crystal  system  method  remark  ΔE vs. stoichiometric interface (ref. O$_{2}$, 0 K, no correction) [eV per O added]
a shorted capacitor of polar (Pca21) ZrO2 (111) between Ru(0001) electrodes  6 cation planes thick, hcp Ru strained to fit the film, abrupt single-domain model, polarization counted from cubic fluorite, with 1 O added for each outermost cation at its top interface, polarized toward the top interface  r²SCAN+rVV10  not checked against measurements; includes any change in the interface's reconstruction  -2.72